## tetragonal Ca-Zr-Pt compound CaZr2Pt2 (I4/mmm)
PET-OMAD-S (machine-learned potential) results
shear modulus (Hill average): 32.51 GPa
Young's modulus (Hill average): 88.86 GPa
elastic constant C11: 176.2 GPa
elastic constant C12: 67.38 GPa
elastic constant C13: 90.25 GPa
elastic constant C33: 150.7 GPa

## YAg4Ga (F-43m)
SevenNet-l3i5 (machine-learned potential) results
shear modulus (Hill average): 19.33 GPa
Young's modulus (Hill average): 53.67 GPa
elastic constant C11: 99.42 GPa
elastic constant C12: 70.59 GPa
elastic constant C44: 23.52 GPa
Poisson's ratio (Hill average): 0.389